{"formula": "tetragonal Sn2La3", "sg": "No. 127", "case": "119Sn Mössbauer resonance", "xc": "r2SCAN", "quadrupole splitting (Sn) [mm/s]": -1.44, "field gradient Vzz (Sn) [×10²¹ V/m²]": 17.1}
{"formula": "tetragonal Al6AuBa", "sg": "No. 123", "case": "197Au Mössbauer resonance", "xc": "r2SCAN", "quadrupole splitting (Au) [mm/s]": 0.64, "field gradient Vzz (Au) [×10²¹ V/m²]": 6.06, "field gradient's asymmetry (Au)": 0.00}
{"formula": "BaAuZn", "sg": "P-6m2", "case": "197Au Mössbauer spectrum", "xc": "r2SCAN", "quadrupole splitting (Au) [mm/s]": 2.90, "field gradient Vzz (Au) [×10²¹ V/m²]": 27.3, "field gradient's asymmetry (Au)": 0.00}
{"formula": "orthorhombic IrMn3V4", "sg": "No. 47", "case": "193Ir Mössbauer resonance", "xc": "r2SCAN", "quadrupole splitting (Ir) [mm/s]": 1.64, "field gradient Vzz (Ir) [×10²¹ V/m²]": 10.2, "field gradient's asymmetry (Ir)": 0.49}
{"formula": "orthorhombic AuCeRbSe3", "sg": "No. 63", "case": "197Au Mössbauer resonance", "xc": "r2SCAN+rVV10", "quadrupole splitting (Au) [mm/s]": -1.02, "field gradient Vzz (Au) [×10²¹ V/m²]": -9.60, "field gradient's asymmetry (Au)": 0.10}
{"formula": "cubic Au4PdCa", "sg": "No. 216", "case": "197Au Mössbauer resonance", "xc": "r2SCAN", "quadrupole splitting (Au) [mm/s]": -2.67, "field gradient Vzz (Au) [×10²¹ V/m²]": -25.1, "field gradient's asymmetry (Au)": 0.00}
{"formula": "NiAuF6", "sg": "C2/c", "case": "197Au Mössbauer spectrum", "xc": "r2SCAN", "quadrupole splitting (Au) [mm/s]": -2.86, "field gradient Vzz (Au) [×10²¹ V/m²]": -26.9, "field gradient's asymmetry (Au)": 0.02}
{"formula": "monoclinic Au2CdF12", "sg": "No. 15", "case": "197Au Mössbauer resonance", "xc": "r2SCAN", "quadrupole splitting (Au) [mm/s]": -0.28, "field gradient Vzz (Au) [×10²¹ V/m²]": -2.59, "field gradient's asymmetry (Au)": 0.48}
{"formula": "trigonal IrNi2Sb6", "sg": "No. 162", "case": "193Ir Mössbauer resonance", "xc": "r2SCAN", "quadrupole splitting (Ir) [mm/s]": -0.62, "field gradient Vzz (Ir) [×10²¹ V/m²]": -4.00, "field gradient's asymmetry (Ir)": 0.00}
{"formula": "rhombohedral Ir3ScGe7", "sg": "No. 167", "case": "193Ir Mössbauer resonance", "xc": "r2SCAN", "quadrupole splitting (Ir) [mm/s]": 1.09, "field gradient Vzz (Ir) [×10²¹ V/m²]": 6.77, "field gradient's asymmetry (Ir)": 0.53}
{"formula": "orthorhombic IrNiFeTi", "sg": "No. 47", "case": "193Ir Mössbauer resonance", "xc": "r2SCAN", "quadrupole splitting (Ir) [mm/s]": -2.06, "field gradient Vzz (Ir) [×10²¹ V/m²]": -13.3, "field gradient's asymmetry (Ir)": 0.13}
{"formula": "tetragonal GaFeIr2", "sg": "No. 139", "case": "193Ir Mössbauer resonance", "xc": "r2SCAN", "quadrupole splitting (Ir) [mm/s]": 1.04, "field gradient Vzz (Ir) [×10²¹ V/m²]": 6.71, "field gradient's asymmetry (Ir)": 0.00}
{"formula": "orthorhombic In9Au4Sr11", "sg": "No. 65", "case": "197Au Mössbauer resonance", "xc": "r2SCAN", "quadrupole splitting (Au) [mm/s]": 4.28, "field gradient Vzz (Au) [×10²¹ V/m²]": 38.4, "field gradient's asymmetry (Au)": 0.56}
{"formula": "tetragonal InAu2Sr2", "sg": "No. 127", "case": "197Au Mössbauer resonance", "xc": "r2SCAN", "quadrupole splitting (Au) [mm/s]": 2.85, "field gradient Vzz (Au) [×10²¹ V/m²]": 26.3, "field gradient's asymmetry (Au)": 0.38}
{"formula": "HfIr2Pd", "sg": "P4/mmm", "case": "193Ir Mössbauer spectrum", "xc": "r2SCAN", "quadrupole splitting (Ir) [mm/s]": 1.29, "field gradient Vzz (Ir) [×10²¹ V/m²]": 8.19, "field gradient's asymmetry (Ir)": 0.39}
{"formula": "orthorhombic AuV3", "sg": "No. 65", "case": "197Au Mössbauer resonance", "xc": "r2SCAN", "quadrupole splitting (Au) [mm/s]": 1.24, "field gradient Vzz (Au) [×10²¹ V/m²]": 11.6, "field gradient's asymmetry (Au)": 0.05}
{"formula": "La2AuZn4Ge3", "sg": "P-4m2", "case": "197Au Mössbauer spectrum", "xc": "r2SCAN", "quadrupole splitting (Au) [mm/s]": -2.73, "field gradient Vzz (Au) [×10²¹ V/m²]": -25.7, "field gradient's asymmetry (Au)": 0.00}
{"formula": "tetragonal PdIr2Nb3", "sg": "No. 123", "case": "193Ir Mössbauer resonance", "xc": "r2SCAN", "quadrupole splitting (Ir) [mm/s]": 0.66, "field gradient Vzz (Ir) [×10²¹ V/m²]": 4.27, "field gradient's asymmetry (Ir)": 0.00}
{"formula": "hexagonal Ir3YbB2", "sg": "No. 191", "case": "193Ir Mössbauer resonance", "xc": "r2SCAN", "quadrupole splitting (Ir) [mm/s]": -0.84, "field gradient Vzz (Ir) [×10²¹ V/m²]": -4.95, "field gradient's asymmetry (Ir)": 0.83}
{"formula": "monoclinic IrSc2Ge", "sg": "No. 11", "case": "193Ir Mössbauer resonance", "xc": "r2SCAN", "quadrupole splitting (Ir) [mm/s]": 5.44, "field gradient Vzz (Ir) [×10²¹ V/m²]": 34.8, "field gradient's asymmetry (Ir)": 0.29}
{"formula": "monoclinic IrAg3F6", "sg": "No. 14", "case": "193Ir Mössbauer resonance", "xc": "r2SCAN", "quadrupole splitting (Ir) [mm/s]": 0.48, "field gradient Vzz (Ir) [×10²¹ V/m²]": 3.05, "field gradient's asymmetry (Ir)": 0.30}
{"formula": "tetragonal Ga2AuTi", "sg": "No. 123", "case": "197Au Mössbauer resonance", "xc": "r2SCAN", "quadrupole splitting (Au) [mm/s]": 1.96, "field gradient Vzz (Au) [×10²¹ V/m²]": 18.5, "field gradient's asymmetry (Au)": 0.00}
{"formula": "rhombohedral GaAuAg2Y4", "sg": "No. 166", "case": "197Au Mössbauer resonance", "xc": "r2SCAN", "quadrupole splitting (Au) [mm/s]": 0.02}
{"formula": "monoclinic IrCo5Te12", "sg": "No. 12", "case": "193Ir Mössbauer resonance", "xc": "r2SCAN+rVV10", "quadrupole splitting (Ir) [mm/s]": 0.11}
{"formula": "MgZr2Ir2", "sg": "P4/mbm", "case": "193Ir Mössbauer spectrum", "xc": "r2SCAN", "quadrupole splitting (Ir) [mm/s]": 1.54, "field gradient Vzz (Ir) [×10²¹ V/m²]": 10.0, "field gradient's asymmetry (Ir)": 0.08}
{"formula": "trigonal IrCoSrO6", "sg": "No. 149", "case": "193Ir Mössbauer resonance", "xc": "r2SCAN", "quadrupole splitting (Ir) [mm/s]": 1.78, "field gradient Vzz (Ir) [×10²¹ V/m²]": 11.2, "field gradient's asymmetry (Ir)": 0.38}
{"formula": "CaIrCu", "sg": "Imma", "case": "193Ir Mössbauer spectrum", "xc": "r2SCAN", "quadrupole splitting (Ir) [mm/s]": -3.14, "field gradient Vzz (Ir) [×10²¹ V/m²]": -20.4, "field gradient's asymmetry (Ir)": 0.04}
{"formula": "monoclinic Zn6Au2Rh", "sg": "No. 12", "case": "197Au Mössbauer resonance", "xc": "r2SCAN", "quadrupole splitting (Au) [mm/s]": -0.96, "field gradient Vzz (Au) [×10²¹ V/m²]": -8.98, "field gradient's asymmetry (Au)": 0.25}
{"formula": "CrNi2Ir", "sg": "Pmm2", "case": "193Ir Mössbauer spectrum", "xc": "r2SCAN", "quadrupole splitting (Ir) [mm/s]": 1.52, "field gradient Vzz (Ir) [×10²¹ V/m²]": 8.77, "field gradient's asymmetry (Ir)": 0.89}
{"formula": "orthorhombic AuPd5Sc2", "sg": "No. 55", "case": "197Au Mössbauer resonance", "xc": "r2SCAN", "quadrupole splitting (Au) [mm/s]": -1.66, "field gradient Vzz (Au) [×10²¹ V/m²]": -15.7, "field gradient's asymmetry (Au)": 0.02}
{"formula": "Y4AuGe8", "sg": "Pmm2", "case": "197Au Mössbauer spectrum", "xc": "r2SCAN", "quadrupole splitting (Au) [mm/s]": -0.45, "field gradient Vzz (Au) [×10²¹ V/m²]": -3.91, "field gradient's asymmetry (Au)": 0.68}
{"formula": "Rh5AuIn4", "sg": "P4/mmm", "case": "197Au Mössbauer spectrum", "xc": "r2SCAN", "quadrupole splitting (Au) [mm/s]": 0.13, "field gradient Vzz (Au) [×10²¹ V/m²]": 1.19, "field gradient's asymmetry (Au)": 0.00}